{"compound": "clean Si(001)-2×1, with its top layer of Ge", "system": "reaction Sn (adatom) + Ge (top layer) → Sn (top layer) + Ge (adatom) (an adatom's exchange into the top layer), 2.36 nm² cell", "method": "transition-state theory on r2SCAN+rVV10", "remark": "not checked against measurements; a spin crossing wasn't calculated; its electronic state is in doubt", "log10 of the rate constant in s⁻¹ at 400 °C": 5.1, "log10 of the rate constant in s⁻¹ at 600 °C": 6.9, "log10 of the rate constant in s⁻¹ at 800 °C": 8.0, "log10 of the rate constant in s⁻¹ at 1000 °C": 8.8}
{"compound": "the reaction PF3* → PF2* + F* on Ru/Si-terminated CsCl-type RuSi(110)", "method": "rev-vdW-DF2", "length of the breaking P-F bond in the transition state [Å]": 2.21, "imaginary frequency of the transition state (magnitude, rigid slab) [1/cm]": 133, "Q_ads^TS (Bader, net) [e]": -0.54, "ZPE correction to Ea,fwd [eV]": -0.05}
{"compound": "AlN in the B4 (wurtzite) structure", "system": "(0001) epitaxial film, in-plane biaxial strain -2%", "method": "DFT (LDA)", "remark": "the same calculation in r2SCAN+rVV10 missed its lab check", "ε∞ perpendicular to c": 4.40, "high-frequency dielectric constant parallel to the c axis": 4.67}
{"compound": "Hf2Si", "space_group": "No. 140", "system": "Si-site vacancy", "method": "r2SCAN + transition-state theory with r2SCAN vibrations", "remark": "this method missed its lab check on diffusion in compounds; a lower path may exist", "log10 of the defect diffusivity in the basal plane in cm²/s at 300 °C": -55.5}
{"compound": "Si(100)-(2×1), with one OH and one H on each dimer, and every OH on the same side of the row", "system": "surface Si atom (bonded to O and 2 Si, and to O of the adsorbate; 1.5 Å below the adsorbate-free surface's top heavy atom) beside reacted CF3COOH (inserted into a surface Si-Si bond), coverage 0.85 per nm²", "method": "r2SCAN ΔSCF on r2SCAN+rVV10 geometries", "remark": "other products may be lower", "silicon 2p3/2 ionisation energy referred to the adsorbate-free surface's vacuum level after calibration against a single measured line [eV]": 105.36, "Si 2p3/2 CLS relative to the substrate component [eV]": 1.79, "initial-state term of ΔEB(Si 2p3/2) relative to the substrate line [eV]": 1.03, "core-hole screening contribution to the Si 2p3/2 BE shift relative to the substrate signal [eV]": 0.76}
{"compound": "an isolated pair of neutral Be and Mo atoms", "system": "lowest electronic state found, positive if the Mo end is positive", "method": "scalar-relativistic r2SCAN", "permanent dipole moment (PDM) at R = 0.35 Å [D]": 1.49, "permanent dipole moment (PDM) at R = 0.4 Å [D]": 1.71, "permanent dipole moment (PDM) at R = 0.45 Å [D]": 2.02, "permanent dipole moment (PDM) at R = 0.5 Å [D]": 2.35, "permanent dipole moment (PDM) at R = 0.6 Å [D]": 2.95, "permanent dipole moment (PDM) at R = 0.7 Å [D]": 3.35}
{"compound": "Ru2Si", "space_group": "No. 62", "system": "free-standing [001] NW (diameter 0.45 nm), 9-atom Ru6Si3 repeat unit, axial transport at 300 K", "method": "PBEsol on rescaled r2SCAN geometries", "remark": "not checked against measurements; partly reconstructed from the ideal cut", "ballistic-limit conductance (chemical potential shift Δμ = -0.2 eV) [G₀]": 1.33, "ballistic-limit conductance (chemical potential shift Δμ = -0.1 eV) [G₀]": 1.05, "ballistic-limit conductance (chemical potential shift Δμ = +0.1 eV) [G₀]": 0.987, "ballistic-limit conductance (chemical potential shift Δμ = +0.2 eV) [G₀]": 0.959}
{"compound": "a-In–Ga–Zn–O with cation ratio In:Ga:Zn = 1:1:4", "system": "O atom (bonded to 4 Zn; 3.02 Å from the defect) at an O vacancy holding one H (charge +1; as H on metal; the missing O was bonded to 4 Zn; nearest metals Zn at 2.0 Å, Zn at 2.0 Å, Zn at 2.0 Å, Zn at 3.0 Å and Zn at 3.4 Å)", "method": "HSE06 on r2SCAN geometries", "remark": "such values missed their lab check; a learned potential made the glass; the sign means little, as η is near 1", "C_Q(¹⁷O) [MHz]": 1.77}
{"compound": "polar orthorhombic (space group No. 29) HfO2 co-substituted with La (6.25% of cation sites) and Si (3.12% of cation sites) plus compensating O-site vacancies (1.56% of O sites)", "system": "zero stress, single Hf29La2SiO63 SQS, single domain, axis 1 ∥ long axis, axis 3 ∥ P (fluorite reference)", "method": "DFT-r2SCAN", "remark": "not checked against measurements; a more distorted form of the stress-free polar phase is lower", "elastic tensor component C11 [GPa]": 314, "elastic tensor component C22 [GPa]": 375, "elastic tensor component C33 [GPa]": 378, "elastic tensor component C23 [GPa]": 132, "elastic tensor component C13 [GPa]": 110, "elastic tensor component C12 [GPa]": 128}
{"compound": "amorphous In-Zn mixed oxide with a molar In-to-Zn ratio of 1:3", "system": "O atom (bonded to 2 In and 2 Zn; 3.56 Å from the defect) at interstitial H (charge +1; as a hydroxyl; nearest metals Zn at 2.1 Å, Zn at 2.4 Å, In at 2.6 Å, In at 2.7 Å and Zn at 2.7 Å)", "method": "DFT-r2SCAN", "remark": "not checked against measurements; a learned potential made the glass; includes a lasting rearrangement of the glass; without the cell's charged background, about 0.2 eV higher per unit of positive charge; with the core hole its sign may differ", "initial-state O 1s core-level binding energy shift relative to the O average in the defect-free film [eV]": -0.02, "O 1s binding energy shift without final-state effects, relative to the same atom in the absence of the defect [eV]": -0.18}
{"compound": "first TS on the Zr–O cleavage pathway for attack of HF together with H3O⁺ on the ZrO2 model cluster Zr(OH)2F-OZr(OH)3 in water", "system": "3 further explicit waters, etchant at 1 mol/L, its parts already together, a path on which the metal first binds the new group; at this point: Zr-F forms", "method": "B3LYP-D4/C-PCM", "Zr–O distance to the leaving group [Å]": 2.000, "unsigned wavenumber of the imaginary mode [1/cm]": 96, "zirconium–fluorine separation along the forming bond [Å]": 3.009, "angle θ between the incipient bond and the bond to the leaving group (LG) [deg]": 73}
{"compound": "gas-phase dissociative electron attachment e⁻ + BH2Et → BH2⁻ + C2H5", "method": "PBE0-D3(BJ)//ωB97X-D3(BJ)", "remark": "not checked against measurements; a ground state's spin is unsure", "0 K thermochemical limit for the reaction [eV]": 3.83}
{"compound": "InGaZnO4 in a low-density amorphous state at 4.75 g/cm³", "system": "O atom (bonded to 3 In at 2.07 to 2.14 Å), defect-free, melt-quenched sample 2", "method": "DFT-r2SCAN", "remark": "such values missed their lab check; a learned potential made the glass; the sign means little, as η is near 1", "C_Q(¹⁷O) [MHz]": -3.73, "quadrupolar asymmetry parameter ηQ": 0.99}
{"compound": "Ru", "space_group": "P63/mmc", "system": "Os on Ru's site at the I2 stacking fault on (0001)", "method": "DFT-r2SCAN", "remark": "not checked against measurements", "segregation energy at the site closest to the fault plane (negative = bound) [eV]": 0.020, "segregation energy at the lowest-energy site near the fault (negative = bound) [eV]": -0.008}
{"compound": "O interstitial in amorphous Ga-Zn-O (Ga:Zn = 5:1)", "system": "at a site where it rests at charge 0 as a peroxide ion, with O bonded to Ga at 1.82 Å, and O bonded to Zn at 1.92 Å, Ga at 1.92 Å", "method": "DFT-HSE06", "remark": "a learned potential made the glass; not checked against measurements, and a related check on crystals missed; a single hole may be bound too weakly; one site in one model", "trap depth Ec − Et (-/0) [eV]": 1.59, "trap depth Ec − Et (2-/-) [eV]": 1.88, "trap level Et − Ev (-/0) [eV]": 1.90, "trap level Et − Ev (2-/-) [eV]": 1.62}
{"compound": "Si etch reaction in which OH⁻(aq) accompanied by N(CH3)4⁺(aq) cleaves the Si-Si bond of the model cluster Si(SiH3)F2-SiH3", "system": "associative route in 1 M pre-associated etchant with 3 extra explicit solvent waters", "method": "ωB97M-V/SMD//B3LYP-D4", "remark": "this method missed its lab check", "gas-phase electronic energy component of the Gibbs free energy of activation at 25 °C [kJ mol⁻¹]": 17.0, "implicit-solvent correction to the activation free energy at 25 °C [kJ mol⁻¹]": 37.0, "zero-point correction to the Gibbs free energy barrier at 25 °C [kJ mol⁻¹]": -8.6, "ΔH‡_thermal (25 °C, excl. ZPE) [kJ mol⁻¹]": 1.9, "−TΔ‡S (25 °C) [kJ mol⁻¹]": -6.1}
{"compound": "a-In–Ga–Zn–O with cation ratio In:Ga:Zn = 2:1:2", "system": "O atom (bonded to 3 In and 1 Zn; 3.97 Å from the defect) at interstitial H (charge -1; as a hydroxyl; nearest metals Ga at 2.4 Å, Zn at 2.4 Å, Zn at 2.6 Å, Zn at 2.7 Å and Zn at 2.9 Å)", "method": "HSE06 on r2SCAN geometries", "remark": "such values missed their lab check; a learned potential made the glass; metals trap two of the electrons, and in HSE06 such forms are almost never as stable as charge +1; includes a lasting rearrangement of the glass", "C_Q(¹⁷O) [MHz]": -2.30}
{"compound": "[Zr(H3SiO4)(OH)3(H2O)2] dissolved in water", "system": "octahedral, singlet, ligand bound by 1 O, protonated at O ×3; ligand, in any protonation state: silicate", "method": "ωB97M-V/SMD//B3LYP-D4 with 12 explicit outer waters", "total charge on the outer waters from IAO population analysis [e]": 0.17}
{"compound": "clean Cu(111)", "system": "bis(diethylamino)silane adsorbed, 1.48 nm² supercell", "method": "r2SCAN+rVV10", "Δμz of the cell on adsorption, with z along the outward normal and positive meaning positive end outward [e Å]": 0.94, "work function change ΔΦ on adsorption [eV]": -1.15, "zero-point energy (ZPE) contribution to the adsorption energy [eV]": -0.03, "adsorption entropy ΔS_ads at 250 °C and 1 bar, harmonic approximation [J/(mol K)]": -230}
{"compound": "gas-phase ion-pair formation e⁻ + AlCl2(NMe2) → AlCl2⁻ + NMe2⁺ + e⁻", "method": "r2SCAN-D4//ωB97X-D3(BJ)", "remark": "not checked against measurements; a ground state's spin is unsure; the ion is taken intact, though it has a lower isomer", "0 K thermochemical limit for the reaction [eV]": 10.21}
{"compound": "amorphous SiO2 on β-Ga2O3(-201)", "system": "Ga atom (bonded to 4 O at 1.81 to 1.94 Å; 0.6 Å into the β-Ga2O3 from the interface) in a stack", "method": "PBEsol ΔSCF on HSE06 geometries", "remark": "atoms' shifts narrowly missed their lab check; one small model of the interface", "Ga 2p binding energy shift with respect to the average peak position within the β-Ga2O3 [eV]": 0.20, "initial-state part of the Ga 2p shift (relative to the mean line inside the β-Ga2O3) [eV]": 0.15, "final-state (screening) part of the Ga 2p shift (relative to the mean line inside the β-Ga2O3) [eV]": 0.05}
{"compound": "α-quartz SiO2", "space_group": "P3221", "system": "interstitial H, net spin 0 μB at charge +1 and 1 μB at charge 0", "method": "DFT-HSE06", "remark": "one charge is never the lowest (negative U); the carrier changes its orbital on the way; one vibration describes it poorly; such barriers missed their lab check, and real ones can be far lower", "Eb,p (classical, CC diagram, q = 0 before capture) [eV]": 0.04}
{"compound": "Pca2₁ ZrO2 with 3.12% Sr on cation sites, compensated by vacancies on 1.56% of O sites", "system": "(001) film, biaxial strain ε = -2%, one quasi-random cation arrangement in a Zr31SrO63 cell", "method": "r2SCAN+rVV10", "CN_eff(Sr)": 6.2, "average length of bonds to Sr [Å]": 2.429, "CN_eff(Zr)": 6.7, "average length of bonds to Zr [Å]": 2.128, "CN_eff(O)": 3.4, "average length of bonds to O [Å]": 2.128}
{"compound": "adsorbed BH on the (110) surface of tungsten", "system": "surface cell area 1.14 nm²", "method": "rev-vdW-DF2", "work function Φ at 0.9 nm⁻² [eV]": 5.13, "layer-averaged Bader charge of the adsorbates at a surface density of 0.9 nm⁻² [e]": -0.62, "work function Φ at 5.3 nm⁻² [eV]": 5.08, "layer-averaged Bader charge of the adsorbates at a surface density of 5.3 nm⁻² [e]": -0.55, "work function Φ at 7.9 nm⁻² [eV]": 5.12, "layer-averaged Bader charge of the adsorbates at a surface density of 7.9 nm⁻² [e]": -0.49}